Computed values

Q: What does PBE give for Ca$_{2}$ZrTiO$_{6}$ (Pmm2, No. 25) (remark: doubtful)?
A: The CBM effective mass is 1.00 m₀.

Task: estimate the PBE result for ScTaO$_{4}$ (scandium tantalate) (Cmmm, No. 65).
Answer: enthalpy of formation -3.16 eV per atom

Q: What does RPBE give for InNaO (P4/mmm, No. 123)?
A: The elastic stiffness c33 is 178.7 GPa, the elastic stiffness c44 is 29.81 GPa, the Poisson's ratio (Voigt–Reuss–Hill average) is 0.197, the isotropic aggregate V$_{P}$ is 4.164 km s⁻¹, the speed of sound (shear waves, polycrystal) is 2.558 km s⁻¹ and the Debye temperature Θ$_{D}$ from the average sound velocity is 316.4 K.

Q: What does SevenNet-0 (machine-learned potential) give for Pt$_{6}$InBi (P4/mmm, No. 123)?
A: The atomic volume is 17.4 Å³/atom.